According to DD-RSH-CAM, cadmium metagermanate in #148 (at the lattice parameters of ZnGeO3) has a theoretical band gap of 5.92 eV.

Measurements on unstrained ZnO (wurtzite, P63mc) find a band gap of 3.4 eV (300 K). According to HISS, rock-salt ZnO in Fm-3m (-1.5% uniaxial strain along [111], other dimensions held) has a theoretical smallest valence-to-conduction band gap at the same k-point of 5.187 eV.

According to DSH, TaSr2RbO5 in #71 has a theoretical smallest valence-to-conduction band gap at the same k-point of 6.573 eV.

According to PET-MAD-S 1.6 (machine-learned potential), Li5NCl2 in #166 has an E_form of -1.30 eV/atom.

At the r2SCAN level, TiSiC2 in #186 shows an a-axis length of 3.228 angstrom, a cell parameter along the c axis of 10.37 angstrom, a ρ of 3.549 g cm⁻³, an average nearest-neighbor distance of 1.916 angstrom, a distance from silicon to the closest atom in its first coordination shell of 1.873 angstrom and a distance from Si to its farthest first-shell neighbor of 1.939 angstrom.

According to r2SCAN, Na2Cs2OI2 in #139 has a highest zone-center phonon frequency of the computed cell of 296.8 cm⁻¹.

According to HISS, SnCdPAs in #24 ((100)-plane biaxial strain: +2%, cell clamped out of plane) has a theoretical smallest valence-to-conduction band gap at the same k-point of 0.929 eV, a strain energy of 9.256 meV/atom and a half-trace of the in-plane stress tensor (compression negative) of 2.694 GPa.

According to PBEsol, 2H-CuScO2 (under uniaxial strain of -1% in the [0001] direction) (remark: without LO-TO splitting) has a highest-frequency Γ mode without LO–TO splitting of 755 cm⁻¹.